Compound	Functional	Remark	Energy relative to the P6222 structure [meV/atom]
low quartz (silicon dioxide)	rSCAN	doubtful: it includes the strain energy of another functional's geometry	-14.44